Calculated properties

We ran the mean of r²SCAN and BEEF-vdW on oxygen adsorbed on a single atomic layer of palladium on gold (111) after a dose of 1000 langmuir of O2 at 200 kelvin and found that its adsorption energy of the last O atoms is -1.25 eV and its mean O adsorption energy is -1.32 eV.